nitrogen impurity at the CSL Σ5 (210)[001] symmetric tilt boundary in fcc copper, most stable interstitial site, one solute atom per 0.86 nm²
functional: r²SCAN
remark: this method missed its lab check
segregation energy with respect to the interstitial solute in bulk Cu (negative if bound): -0.78 eV